Calculated properties

Crystal, Symmetry, Theory, Result
ordered CsSnBr0.5Cl2.5, Pc, r2SCAN+rVV10, volume 34 Å³ per atom
Sr2Tl2N, Pmmn, "r2SCAN, from the optical spectrum", plasma energy of the free electrons 3.74 eV